Calculated properties

Li3InBr6 (C2/c) by r2SCAN+rVV10 -> electron DOS effective mass 0.91 m0, NC (300 K) 2.2e+19 per cm³, splitting between the lowest and second-lowest conduction bands 0.21 eV, valence-band hole effective mass 2.0 m0, effective hole mass for density of states calculations 3.7 m0, VB effective density of states at room temperature 1.8e+20 per cm³
Ag2PdF4 (I4/mmm) by r2SCAN -> electron DOS effective mass 0.83 m0, NC (300 K) 1.9e+19 per cm³, splitting between the lowest and second-lowest conduction bands 0.38 eV, valence-band hole effective mass 3.5 m0, effective hole mass for density of states calculations 6.1 m0, VB effective density of states at room temperature 3.8e+20 per cm³